Computed values

[HSE06 hybrid DFT] monoclinic P4PaSr2Tb (P2/m) (remark: 4f levels left out): calculated bandgap = 0.71 eV
[r2SCAN meta-GGA] rhombohedral Na4PuS8Sc3 (R-3m): calculated bandgap = 0.81 eV
[HSE06 hybrid DFT] orthorhombic BaCa2S4Zn (Cmcm): calculated bandgap = 3.04 eV
[HSE06 hybrid DFT] monoclinic Ag2F6Si (C2/m): calculated bandgap = 4.56 eV
[r2SCAN meta-GGA] orthorhombic Al3PtTi2 (Cmmm): calculated bandgap = 0.00 eV
[r2SCAN meta-GGA] triclinic Au5F21Tb2 (P-1) (remark: 4f levels left out): calculated bandgap = 2.38 eV
[HSE06 hybrid DFT] SrIrF6 (C2/m): calculated bandgap = 2.16 eV
[HSE06 hybrid DFT] double perovskite Ba2MnMoO6: calculated bandgap = 2.38 eV